First-principles data

| Compound | Symmetry | System | Theory | Remark | Result |
|---|---|---|---|---|---|
| zinc-blende AlP | F-43m | Ir substituting for Al (Ir_Al) | r²SCAN | the spin is unsure | number of unpaired electrons in the +2 charge state 0.0; number of unpaired electrons in the +1 charge state 1; on-site magnetic moment of Ir in the +1 charge state, integrated over the PAW sphere 0.38 Bohr magnetons |
| a 5-layer stack of BN in Ab Bc Ab Bc Ab stacking | - | sites lettered from the bottom, anions in capitals | optB86b-vdW | not checked against measurements; this method probably binds layers somewhat too strongly | interlayer adhesion energy per interface 25.54 meV Å⁻² |
| Rh(100) slab with adsorbed atomic F | - | - | detailed balance with unit sticking on RPBE//rev-vdW-DF2 | the same calculation in rev-vdW-DF2 missed its lab check on binding energies | log10(kd/s⁻¹) for desorption at 200 °C -22.6; log10(kd/s⁻¹) for desorption at 300 °C -16.2; log10(kd/s⁻¹) for desorption at 400 °C -11.7 |
| SiO2(101) (α-cristobalite, 4.9 single silanols/nm²) | - | those unreacted O-H bonds that were held in place (2 per cell) around the step B-O-H* + HfCl4 → B-O-HfCl3* + HCl (earlier: BCl3 binds at O-H and loses Cl as HCl, then H2O replaces the grafted group's Cl with OH, releasing HCl (twice)), 1.6 nm² cell | finite-field PBEsol | not checked against measurements; each bond is taken as a local mode | pre-reaction IR intensity summed over their stretching modes, with the field perpendicular to the surface 28 km/mol |
| hydroxylated hexagonal La2O3(0001), with 10.0 OH per nm² | - | surface O atom (bonded to 3 La, and to Zr of the adsorbate; 0.3 Å below the adsorbate-free surface's top heavy atom) beside the adsorbed product of the step O-Zr(NEtMe)3* + H2O → O-Zr(NEtMe)2(OH)* + HNEtMe (earlier: Zr(NEtMe)4 binds at O-H and loses NEtMe as HNEtMe), coverage 0.83 per nm² | HSE06 ΔSCF on r2SCAN+rVV10 geometries | its lab check passed, but had no case like this; one of several forms of this termination; the surface is metastable, as it has a lower form; the substrate's O line converged slowly; the product may have lower forms; a little less sure, as it converged slowly | O 1s CLS relative to the substrate component 1.12 eV |
| initially bare α-MoO3(010), after replacing 5.4 O per nm² by S | - | reaction O(surface) + H2S(g) → S(surface) + H2O(g), 1.29 nm² cell | (RPA+rSE)@PBEsol//r2SCAN+rVV10 | not checked against measurements; rSE may overbind here; the slab may be too thin | mean energy change of the reaction on going from zero to this coverage 0.00 eV |
| AlCl3I on the θ-CuAl2(101) surface terminated by Al and Cu | - | - | rev-vdW-DF2 | this method missed its lab check; some starts fell apart, so it may be short-lived | ΔE_form (ref. Al(s), HCl(g), HI(g), H2(g)) -5.63 eV |
| non-polar orthorhombic Hf0.5Zr0.5O2 (space group Pbcn) co-doped with 9.38 cat.% Sc and 9.38 cat.% V | - | stress-free, one quasi-random Hf13Zr13Sc3V3O64 cell | PBEsol | not checked against measurements | shortest edge length of the pseudo-cubic unit cell 4.895 angstrom; second-longest pseudocubic lattice parameter 5.153 angstrom; longest cell edge in the pseudocubic setting 5.670 angstrom |